Calculated properties

Sr3Pd7Au2 [R-3m] / DFT (r2SCAN) / elastic tensor component C11 151 GPa / elastic tensor component C12 78.5 GPa / elastic tensor component C13 68.8 GPa / elastic tensor component C33 178 GPa / elastic tensor component C44 33.8 GPa / elastic tensor component C14 8.1 GPa
Mn2Ru(CN)6 [P-31m] / DFT (r2SCAN) / elastic tensor component C11 89.0 GPa / elastic tensor component C12 42.5 GPa / elastic tensor component C13 67.4 GPa / elastic tensor component C33 130 GPa / elastic tensor component C44 48.9 GPa / elastic tensor component C15 -11.0 GPa
Sc8CoAu2 [C2/m] / DFT (r2SCAN) / elastic tensor component C11 125 GPa / elastic tensor component C12 44.5 GPa / elastic tensor component C13 49.6 GPa / elastic tensor component C22 144 GPa / elastic tensor component C23 52.5 GPa / elastic tensor component C33 126 GPa
Ba2GaSb2 [Ibam] / r²SCAN+rVV10 / elastic tensor component C11 70.8 GPa / elastic tensor component C12 19.0 GPa / elastic tensor component C13 15.4 GPa / elastic tensor component C22 76.2 GPa / elastic tensor component C23 9.3 GPa / elastic tensor component C33 79.2 GPa
ZrCoIr2 [P4/mmm] / DFT (r2SCAN) / elastic tensor component C11 285 GPa / elastic tensor component C12 170 GPa / elastic tensor component C13 201 GPa / elastic tensor component C33 340 GPa / elastic tensor component C44 134 GPa / elastic tensor component C66 170 GPa
elpasolite Cs2NaYF6 [Fm-3m] / DFT (r2SCAN) / elastic tensor component C11 65.3 GPa / elastic tensor component C12 24.6 GPa / elastic tensor component C44 21.2 GPa
Ca2Zn7F18 [P-1] / DFT (r2SCAN) / elastic tensor component C11 123 GPa / elastic tensor component C12 58.3 GPa / elastic tensor component C13 39.5 GPa / elastic tensor component C22 111 GPa / elastic tensor component C23 53.1 GPa / elastic tensor component C33 81.3 GPa
ScMnAl [Imma] / DFT (r2SCAN) / elastic tensor component C11 160 GPa / elastic tensor component C12 30.3 GPa / elastic tensor component C13 42.6 GPa / elastic tensor component C22 175 GPa / elastic tensor component C23 39.2 GPa / elastic tensor component C33 163 GPa
Ba2Zn4AlSi3 [P-4m2] / DFT (r2SCAN) / elastic tensor component C11 108 GPa / elastic tensor component C12 37.3 GPa / elastic tensor component C13 44.0 GPa / elastic tensor component C33 107 GPa / elastic tensor component C44 42.3 GPa / elastic tensor component C66 46.6 GPa
Ca2AgRuO6 [R3] / DFT (r2SCAN) / elastic tensor component C15 4.6 GPa
FeSnWO6 [C2/c] / r²SCAN+U / elastic tensor component C11 348 GPa / elastic tensor component C12 139 GPa / elastic tensor component C13 153 GPa / elastic tensor component C22 269 GPa / elastic tensor component C23 142 GPa / elastic tensor component C33 274 GPa
BiNbO4 [Pnna] / DFT (r2SCAN) / elastic tensor component C11 167 GPa / elastic tensor component C12 38.3 GPa / elastic tensor component C13 59.4 GPa / elastic tensor component C22 161 GPa / elastic tensor component C23 64.7 GPa / elastic tensor component C33 142 GPa